DFT results

r2SCAN+rVV10 run on SnBrF (space group Pnma) finished: calculated electronic band gap = 2.98 eV